Calculations on the (010) surface of TiNbSi4 in Amm2 (7.0 Å film) with PBEsol yield a mean distance to the nearest neighbour of 2.467 Å, a distance between the film's outermost nuclei of 5.742 Å and a shortest distance between two atoms of 2.371 Å.
Calculations on the (101) copper(II) oxide surface in P4_2/mmc, no. 131 (10.1 Å film) with PBEsol yield a mean distance to the nearest neighbour of 1.874 Å, a distance between the film's outermost nuclei of 8.589 Å and a shortest distance between two atoms of 1.822 Å.
With PBEsol, we obtain for a (100)-oriented slab of Lu2Pd2In (about 8 Å thick (on the ordered crystal's own axes), with La for the outermost Lu) a mean distance to the nearest neighbour of 2.817 Å, a height between the outermost atoms of 6.599 Å and a distance from a replaced site to the nearest atom of the rest of the film of 2.901 Å.
With PBEsol, we obtain for the (110) chalcopyrite silver gallium telluride surface (4.5 Å film) a mean distance to the nearest neighbour of 2.583 Å, a distance between the film's outermost nuclei of 3.352 Å and a shortest distance between two atoms of 2.536 Å.
Calculations on the (10-10) NaBaBi surface in P-62m, no. 189 (22.3 Å film) with PBEsol yield a mean distance to the nearest neighbour of 3.352 Å, a distance between the film's outermost nuclei of 20.87 Å and a shortest distance between two atoms of 3.202 Å.
Calculations on the (010) ordered Hf0.5Ti0.5Si2 surface in Amm2, no. 38 (5.4 Å film) with PBE yield a mean distance to the nearest neighbour of 2.517 Å, a distance between the film's outermost nuclei of 3.879 Å and a shortest distance between two atoms of 2.367 Å.
Calculations on the (001) surface of FeB-type TiSi in Pnma (7.5 Å film) with PBE yield a mean distance to the nearest neighbour of 2.464 Å, a distance between the film's outermost nuclei of 6.641 Å and a shortest distance between two atoms of 2.375 Å.
Calculations on the (001) surface plane of rutile (titania) (4.4 Å film) with PBEsol yield a mean distance to the nearest neighbour of 1.865 Å, a distance between the film's outermost nuclei of 2.857 Å and a shortest distance between two atoms of 1.849 Å.
With rev-vdW-DF2, we obtain for a sheet of Ge2SeS in Pmc21 (1 layer) a mean distance to the nearest neighbour of 2.468 Å, a height between the outermost atoms of 2.505 Å, a lattice constant a of 3.832 Å and a lattice constant b of 4.281 Å.
With PBEsol, we obtain for a (11-20)-oriented slab of ordered Cd0.5Zn0.5S (about 8 Å thick (on the ordered crystal's own axes), with O for the outermost S) a mean distance to the nearest neighbour of 2.154 Å, a height between the outermost atoms of 5.909 Å and a distance from a replaced site to the nearest atom of the rest of the film of 1.862 Å.
With PBE, we obtain for the (001) surface of HfPtSi in Pnma (15.1 Å film) a mean distance to the nearest neighbour of 2.564 Å, a distance between the film's outermost nuclei of 13.75 Å and a shortest distance between two atoms of 2.452 Å.
Calculations on the (101) tetragonal platinum monosulfide surface (9.0 Å film) with PBEsol yield a mean distance to the nearest neighbour of 2.261 Å, a distance between the film's outermost nuclei of 7.387 Å and a shortest distance between two atoms of 2.221 Å.
Calculations on the (010) surface of BaSeS in Cc (4.9 Å film) with PBE yield a mean distance to the nearest neighbour of 2.523 Å, a distance between the film's outermost nuclei of 3.711 Å and a shortest distance between two atoms of 2.265 Å.
With PBEsol, we obtain for the (110) surface of RhCo4 in I4/m (11.9 Å film) a mean distance to the nearest neighbour of 2.410 Å, a distance between the film's outermost nuclei of 10.81 Å and a shortest distance between two atoms of 2.351 Å.
With r2SCAN, we obtain for the (0001) hexagonal niobium disilicide surface (6.6 Å film) a mean distance to the nearest neighbour of 2.582 Å, a distance between the film's outermost nuclei of 4.451 Å and a shortest distance between two atoms of 2.562 Å.
With PBE, we obtain for a (110)-oriented slab of MnNi2 (about 8 Å thick, with Fe for the outermost Ni) a mean distance to the nearest neighbour of 2.450 Å, a height between the outermost atoms of 5.896 Å and a distance from a replaced site to the nearest atom of the rest of the film of 2.430 Å.
With PBEsol, we obtain for a (110)-oriented slab of PdNi3 (about 8 Å thick ({111} on the underlying cubic axes), with In for the outermost Pd) a mean distance to the nearest neighbour of 2.444 Å, a height between the outermost atoms of 7.077 Å and a distance from a replaced site to the nearest atom of the rest of the film of 2.603 Å.
Calculations on the (010) Ta3Ti surface in Cmmm, no. 65 (7.0 Å film) with PBE yield a mean distance to the nearest neighbour of 2.782 Å, a distance between the film's outermost nuclei of 4.542 Å and a shortest distance between two atoms of 2.761 Å.
With PBE, we obtain for the (001) surface of IrCoGeSi in P21 (9.5 Å film) a mean distance to the nearest neighbour of 2.366 Å, a distance between the film's outermost nuclei of 8.954 Å and a shortest distance between two atoms of 2.260 Å.
Calculations on the (11-20) surface of ScAl2P3 in P-6m2 (3.6 Å film) with PBE yield a mean distance to the nearest neighbour of 2.416 Å, a distance between the film's outermost nuclei of 2.657 Å and a shortest distance between two atoms of 2.375 Å.
Calculations on a (110)-oriented slab of NaBi (about 12 Å thick ({100} on the underlying cubic axes), with Li for the outermost Na) with PBEsol yield a mean distance to the nearest neighbour of 3.250 Å, a height between the outermost atoms of 9.587 Å and a distance from a replaced site to the nearest atom of the rest of the film of 3.164 Å.
Calculations on the (010) surface of Au2O3 in Fdd2 (6.4 Å film) with r2SCAN yield a mean distance to the nearest neighbour of 1.970 Å, a distance between the film's outermost nuclei of 5.211 Å and a shortest distance between two atoms of 1.945 Å.
With PBEsol, we obtain for the (10-10) Ti2CN surface in R-3m, no. 166 (4.3 Å film) a mean distance to the nearest neighbour of 1.962 Å, a distance between the film's outermost nuclei of 3.900 Å and a shortest distance between two atoms of 1.846 Å.
With PBEsol, we obtain for the (0001) Nb2WMo2 surface in R-3m, no. 166 (4.6 Å film) a mean distance to the nearest neighbour of 2.490 Å, a distance between the film's outermost nuclei of 3.167 Å and a shortest distance between two atoms of 2.428 Å.
With PBEsol, we obtain for the (010) surface of MgSnO2 in P21/m (5.3 Å film) a mean distance to the nearest neighbour of 2.014 Å, a distance between the film's outermost nuclei of 3.628 Å and a shortest distance between two atoms of 1.968 Å.
With PBEsol, we obtain for the (100) ordered PbS0.4Se0.6 surface in I4/mmm, no. 139 (8.5 Å film) a mean distance to the nearest neighbour of 2.802 Å, a distance between the film's outermost nuclei of 6.838 Å and a shortest distance between two atoms of 2.737 Å.
With PBE, we obtain for the (100) Ag2CuSn surface in Pmmn, no. 59 (4.7 Å film) a mean distance to the nearest neighbour of 2.814 Å, a distance between the film's outermost nuclei of 2.603 Å and a shortest distance between two atoms of 2.807 Å.
With PBE, we obtain for the (110) B2 cobalt aluminide surface (18.1 Å film) a mean distance to the nearest neighbour of 2.445 Å, a distance between the film's outermost nuclei of 16.36 Å and a shortest distance between two atoms of 2.394 Å.
Calculations on the (11-20) CdMnSeTe surface in R3m, no. 160 (8.7 Å film) with PBEsol (remark: not the ground state) yield a mean distance to the nearest neighbour of 2.561 Å, a distance between the film's outermost nuclei of 7.489 Å and a shortest distance between two atoms of 2.464 Å.
Calculations on the (100) ordered Mg0.25Zn0.75S surface in Pmn2_1, no. 31 (3.8 Å film) with PBEsol yield a mean distance to the nearest neighbour of 2.256 Å, a distance between the film's outermost nuclei of 2.837 Å and a shortest distance between two atoms of 2.230 Å.
With PBEsol, we obtain for the (11-20) layered α-lithium metaaluminate surface (11.2 Å film) a mean distance to the nearest neighbour of 1.895 Å, a distance between the film's outermost nuclei of 9.828 Å and a shortest distance between two atoms of 1.764 Å.
Calculations on the (010) surface of AuCuIn8 in C222 (6.0 Å film) with PBEsol yield a mean distance to the nearest neighbour of 2.730 Å, a distance between the film's outermost nuclei of 3.055 Å and a shortest distance between two atoms of 2.710 Å.